1. ordered Sn0.2Ge0.4Si0.4 in No. 8, ε_biax = -2% in the (100) plane: DFT-PBEsol maximum distance from Ge to its first-shell neighbors 2.600 angstrom, strain along the (100) plane normal 1.183 %